Computed values

Cd2SSe (P-4m2, tetragonal), (001) in-plane biaxial strain of +1.5%; RPBE; strain energy E_s 1.615 meV per atom; mean in-plane stress σ_∥ (positive = tensile) 0.643 GPa
CdHgS2 (P3m1, trigonal), +1.5% (0001) biaxial strain, out-of-plane dimension fixed; LDA; strain energy E_s 4.937 meV per atom; mean in-plane stress σ_∥ (positive = tensile) 2.078 GPa
In2SeS, two-dimensional structure, isotropic in-plane strain of +2.4%; PBEsol; strain energy E_s 7.338 meV per atom; mean normal membrane stress (tension positive) 1.660 N/m
Sr6Ru2ZnO12 (C2/m), +1.5% biaxial strain in the (001) plane; PBE; strain energy E_s 3.291 meV per atom; mean in-plane stress σ_∥ (positive = tensile) 2.597 GPa
GeSiO4 (Cmmm), +1.6% biaxial strain in the (001) plane, other dimensions held; r2SCAN; strain energy E_s 6.934 meV per atom; mean in-plane stress σ_∥ (positive = tensile) 8.789 GPa
PdSeS (P21/c), +1% biaxial strain in the (001) plane; rev-vdW-DF2; strain energy E_s 1.308 meV per atom; mean in-plane stress σ_∥ (positive = tensile) 1.126 GPa
8H-ZnS (P63mc), +2.4% biaxial strain in the (0001) plane, other dimensions held; Stillinger-Weber (force field); strain energy E_s 10.94 meV per atom; mean in-plane stress σ_∥ (positive = tensile) 3.600 GPa
In2O3 (Pbcn, orthorhombic), (001) in-plane biaxial strain of +1%; PBE; strain energy E_s 1.905 meV per atom; mean in-plane stress σ_∥ (positive = tensile) 2.580 GPa
SnSi2 (Imma, orthorhombic), applied [100]–[001] shear of +1.5%; GFN1-xTB (tight binding); strain energy E_s 0.734 meV per atom; τ_shear 0.631 GPa
MgZnO2 (Cm), +4.5% uniaxial strain along [001]; WC (remark: doubtful: it includes the strain energy of another functional's geometry); strain energy E_s 13.09 meV per atom
α-PbO2-type SnO2, (010) in-plane biaxial strain of +2%; PBEsol; strain energy E_s 8.478 meV per atom; mean in-plane stress σ_∥ (positive = tensile) 5.893 GPa
InGaP2 (P3m1), -0.8% biaxial strain in the (0001) plane; PBE+D3; strain energy E_s 1.416 meV per atom; mean in-plane stress σ_∥ (positive = tensile) -1.235 GPa
LuLaIr6B4 (P6/mmm, hexagonal), uniaxial strain ∥ [0001]: +1.5%; PET-OMat-S (machine-learned potential); strain energy E_s 1.509 meV per atom; stress along the uniaxial loading direction (positive for tension) 2.420 GPa
LiHgP (F-43m, cubic), +3% (111) biaxial strain, out-of-plane dimension fixed; PBE+D3(BJ); strain energy E_s 13.96 meV per atom; mean in-plane stress σ_∥ (positive = tensile) 3.708 GPa
w-BN, (11-20) in-plane biaxial strain of -2%; PET-OMat-S (machine-learned potential); strain energy E_s 15.45 meV per atom; mean in-plane stress σ_∥ (positive = tensile) -21.60 GPa
AuHO (Aem2, orthorhombic), (100) in-plane biaxial strain of -2.4%; PBE+D3(BJ); strain energy E_s 3.470 meV per atom; mean in-plane stress σ_∥ (positive = tensile) -1.664 GPa
PtNiGeSi (Pmn21, orthorhombic), applied [100]–[010] shear of +0.75%; LDA (remark: doubtful: it includes the strain energy of another functional's geometry); strain energy E_s 0.172 meV per atom
Al3P2As (P3m1, trigonal), uniaxial strain ∥ [0001]: +1%; PBE+D3(BJ); strain energy E_s 0.956 meV per atom; stress along the uniaxial loading direction (positive for tension) 1.455 GPa
Sr2HfRuO6 (I4/m, tetragonal), uniaxial strain ∥ [100]: +0.8%; SevenNet-l3i5 (machine-learned potential); strain energy E_s 0.432 meV per atom; stress along the uniaxial loading direction (positive for tension) 1.313 GPa
CoCu3 (Cmmm, orthorhombic), +3% (001) biaxial strain, out-of-plane dimension fixed; MEAM (force field); strain energy E_s 22.23 meV per atom; mean in-plane stress σ_∥ (positive = tensile) 9.315 GPa
bixbyite Y2O3, -3% (001) biaxial strain, out-of-plane dimension fixed; PET-OMAD-S (machine-learned potential); strain energy E_s 28.06 meV per atom; mean in-plane stress σ_∥ (positive = tensile) -10.89 GPa
NiFe (Cm, monoclinic), +2% (001) biaxial strain, out-of-plane dimension fixed; PET-OMat-S (machine-learned potential); strain energy E_s 9.913 meV per atom; mean in-plane stress σ_∥ (positive = tensile) 6.796 GPa
Zr3Ag (Pm-3m, cubic), (001) in-plane biaxial strain of -1.5%; MACE-MPA-0 (machine-learned potential); strain energy E_s 1.652 meV per atom; mean in-plane stress σ_∥ (positive = tensile) -0.874 GPa
WCr3O12 (Pm, monoclinic), +3.6% (001) biaxial strain, out-of-plane dimension fixed; rev-vdW-DF2; strain energy E_s 9.996 meV per atom; mean in-plane stress σ_∥ (positive = tensile) 3.760 GPa